Calculated properties

With r2SCAN + a Boltzmann size-effect model, we obtain for LiCu2Si (Fm-3m, #225) (J ∥ [10-1] on (111), single crystal, Fuchs-Sondheimer-type diffuse surfaces with p = 0) (remark: not checked against measurements; its bulk resistivity comes from a calculation that missed its lab check) a resistivity of a 5 nm wide square wire at 295 K of 24.6 μΩ cm, a resistivity of a 10 nm wide square wire at 295 K of 14.9 μΩ cm and a resistivity of a 20 nm wide square wire at 295 K of 9.98 μΩ cm.

With ωB97M-V/SMD//B3LYP-D4, we obtain for the aqueous cleavage of the Si-N bond of Si(NH2)3-NHSiH3 (a cluster model of silicon nitride) by acetic acid (with 3 extra explicit water molecules and 1 M etchant, via an associative route) (remark: this method missed its lab check; the change with temperature is unreliable; probably overstates the barrier, as another protonated group would leave first; ωB97M-V's Si-N barriers are far below those from measured etch rates) a largest free energy barrier at 80 °C measured from the reactants or any preceding on- or off-pathway minimum of 92.8 kJ/mol and a log10 of the Eyring rate constant per bond (s⁻¹) at 80 °C and 1 M etchant of -0.9.